According to TPSS, Li2In3Sn2Pb (Pmmm, No. 47) ((001) in-plane biaxial strain of +1.5%) (remark: doubtful: it includes the strain energy of another functional's geometry) has an E_strain of 1.273 meV atom⁻¹.